Simulation summary

Within SCAN+rVV10, the point defect Zn_Sb^{×} in CsTlZn2Sb2 (No. 164) (24-atom simulation cell, with respect to the elemental phases) (remark: doubtful: it includes the strain energy of another functional's geometry) is found to have a ΔE_f of 1.94 eV.
Ni12CrGe5 (No. 189) (intermediate pair configuration) was studied in PBEsol, where its DOS within ~0.4 eV of E_F equals 0.733 states/eV per atom, its spin polarization near the Fermi level equals 16.32 %, its total spin magnetic moment of the cell equals 6.091 μ_B, its largest on-site spin moment equals 2.213 μ_B and its defect pairing energy (negative when pairing is favourable) equals -0.127 eV.
Within N12-SX, the Mg2Nb2O7 (010) surface (No. 12) (4.4 Å thin film) is found to have a calculated energy gap of 5.46 eV.
The point defect Vac_Zn^{×} in SrIr2Zn (No. 166) (32-atom supercell) was studied in optPBE-vdW, where its DOS within ~0.4 eV of E_F equals 0.782 states/eV per atom.
Within r²SCAN, the NiAgAl2 (110) surface (No. 123) (8.2 Å thin film) is found to have a calculated energy gap of 0.00 eV.
Within PBEsol, Sc3Mn2PdGe3 (Amm2) (remark: not the ground state) is found to have a lowest optical phonon frequency at Γ (imaginary shown as negative) of 98.59 cm⁻¹.
ZrTiMoPd (No. 216) was studied in SevenNet-0 (machine-learned potential), where its lowest optical phonon frequency at Γ (imaginary shown as negative) equals 64.85 cm⁻¹.
the K2AgAuS2 (010) surface (No. 12) (6.3 Å thin film) was studied in PBEsol, where its ionization energy equals 4.81 eV.
Within HSE06, BaAgTeF (No. 129) is found to have a calculated widest DOS gap near the Fermi level E_F of 2.441 eV and a calculated HOMO-LUMO gap of 2.441 eV.
the In2Al2N3P (11-20) surface (No. 156) (6.8 Å thin film) was studied in PBEsol, where its calculated energy gap equals 0.69 eV.
Within PET-OMat-S (machine-learned potential), Mn2Al (No. 139) is found to have a lowest optical phonon frequency at Γ (imaginary shown as negative) of 314.2 cm⁻¹.
Within HSE06, the ZrTiZnGa (100) surface (No. 119) (6.2 Å thin film) is found to have a DOS within ~0.2 eV of E_F of 0.587 states/eV per atom.
Within r²SCAN, the point defect Vac_Ag^{×} in LaAu2AgAl2 (No. 164) (24-atom supercell) is found to have a mean outward relaxation of the nearest neighbours around the defect of -0.039 angstrom and a maximum host-atom displacement of 0.101 angstrom.
the SrZnBiSb (100) surface (No. 139) (11.2 Å thin film) was studied in r²SCAN+SOC (remark: doubtful: it includes the strain energy of another functional's geometry), where its surface energy equals 0.55 J m-2.
Within PBEsol, the (11-20) surface of Co3PdNi2 (P-6m2) (3.8 Å film) is found to have a net magnetization of 1.27 Bohr magnetons per atom.
The point defect Pb_Ge in wurtz-stannite Ag2CdGeS4 (on 1 of 4 sublattice sites) was studied in MACE-MPA-0+D3(BJ) (machine-learned potential), where its substitutional energy equals 1.33 eV.